PBEsol ΔSCF on r2SCAN+rVV10 geometries predicts that a Cl atom (bonded to Hf, and to Hf of the surface) of intact adsorbed HfCp2Cl2 on hydroxylated monoclinic HfO2(-111), with 2.3 terminal OH and 2.3 bridging OH per nm² (coverage 0.76 per nm²) (remark: its lab check passed, but had no case like this) has an EB(Cl 2p3/2) (adsorbate-free surface E_vac = 0, calibrated to one experimental line) of 203.47 eV.